Computed values

According to LAK on r2SCAN geometries, an O atom (bonded to 2 Ga and 1 Zn; 2.37 Å from the defect) at an O vacancy holding two H (charge +2; as one H on metal and a hydroxyl; the missing O was bonded to 1 In and 2 Ga; nearest metals Ga at 1.7 Å, In at 2.2 Å, Ga at 2.5 Å, Zn at 3.0 Å and Ga at 3.5 Å) in low-density a-InGaZnO₄ (ρ = 5.53 g/cm³) (remark: such values missed their lab check; a learned potential made the glass) has a nuclear quadrupole coupling constant C_Q of ¹⁷O of 4.40 MHz.